We ran CCSD(T) at the basis limit on the insertion of AlH into the ClH2Si–Cl bond and found that its insertion barrier height is 26.65 kJ/mol and its energy of reaction is -176.60 kJ/mol. We ran CCSD(T) at the basis limit on the insertion InBr + H3Si–PH2 → H3Si–InBr–PH2 and found that its insertion barrier height is 160.08 kJ/mol and its energy of reaction is 7.60 kJ/mol. We ran CCSD(T) at the basis limit on the insertion GaH + FH2Si–NH2 → FH2Si–GaH–NH2 and found that its insertion barrier height is 74.95 kJ/mol and its energy of reaction is -40.73 kJ/mol. When the insertion GeClBr + H3C–SiH3 → H3C–GeClBr–SiH3 is calculated with CCSD(T) at the basis limit, the insertion barrier height is 162.04 kJ/mol, the energy of reaction is -56.13 kJ/mol and the attacker singlet/triplet gap is 258.27 kJ/mol. We ran CCSD(T) at the basis limit on the insertion of GeH2 into H3Si-OH and found that its insertion barrier height is 27.13 kJ/mol and its energy of reaction is -93.03 kJ/mol. We ran CCSD(T) (Psi4, basis: cc-pV(T+d)Z) on the insertion CCl(NH2) + H3Si–SiH3 → H3Si–CCl(NH2)–SiH3 and found that its insertion barrier height is 47.00 kJ/mol. We ran MP2 (Psi4) on the insertion AlCl + H3Si–OH → H3Si–AlCl–OH and found that its insertion barrier height is 43.04 kJ/mol. We ran ωB97M-V (Psi4, def2-TZVPD) on the insertion of Al(CH3) into the ClH2Si–Cl bond and found that its insertion barrier height is 26.34 kJ/mol. When the insertion B(OH) + H3Si–SiH2OH → H3Si–B(OH)–SiH2OH is calculated with CCSD(T) at the basis limit, the insertion barrier height is 32.13 kJ/mol, the energy of reaction is -181.23 kJ/mol and the attacker singlet/triplet gap is 299.75 kJ/mol. We ran CCSD(T) at the basis limit on the insertion BF + H3Si–SiH2CH3 → H3Si–BF–SiH2CH3 and found that its insertion barrier height is 105.75 kJ/mol and its energy of reaction is -135.13 kJ/mol. When the insertion SiH(SiH3) + H3Si–SeH → H3Si–SiH(SiH3)–SeH is calculated with MP2 (Psi4), the insertion barrier height is -61.19 kJ/mol. When the insertion of SiH(GeH3) into H3Si-SeH is calculated with CCSD(T) at the basis limit, the insertion barrier height is -46.95 kJ/mol and the energy of reaction is -232.29 kJ/mol. We ran CCSD(T) at the basis limit on the insertion of SiH2 into H3Si-SeH and found that its insertion barrier height is -34.54 kJ/mol and its energy of reaction is -226.95 kJ/mol. When the insertion SiCl(OH) + H3Si–SiH3 → H3Si–SiCl(OH)–SiH3 is calculated with MP2 (PySCF), the insertion barrier height is 98.91 kJ/mol. When the insertion Al(SiH3) + H3Si–SiH2Cl → H3Si–Al(SiH3)–SiH2Cl is calculated with MP2 (Psi4), the insertion barrier height is 1.91 kJ/mol. We ran CCSD(T) at the basis limit on the insertion SiHBr + H3Si–SnH3 → H3Si–SiHBr–SnH3 and found that its insertion barrier height is 7.17 kJ/mol and its energy of reaction is -189.29 kJ/mol. We ran CCSD(T) at the basis limit on the insertion Al(PH2) + H3C–SiH3 → H3C–Al(PH2)–SiH3 and found that its insertion barrier height is 131.83 kJ/mol, its energy of reaction is -106.33 kJ/mol and its attacker singlet/triplet gap is 181.13 kJ/mol.